First-principles data

| Crystal | Symmetry | Functional | Remark | Energy relative to the composition-weighted average of BaSiSe3 and BaPbSe3 in their C2/m forms [meV/atom] |
|---|---|---|---|---|
| monoclinic Ba2PbSiSe6 | #5 | HSEsol | doubtful: the cell and its end members may not have kept one structure | 41.70 |